{"compound": "Ga diffusion along the Σ5 (210)[001] symmetric tilt grain boundary in fcc Al", "method": "PBEsol", "remark": "the same calculation in r2SCAN missed its lab check", "relative energy of substitutional Ga, referenced to the most stable Ga state there [eV]": 0.00, "ΔE(Ga_Al–V_Al) vs. the lowest-energy Ga configuration there [eV]": 0.43, "energy of interstitial or interstitialcy Ga above the most favourable Ga configuration there [eV]": 0.14}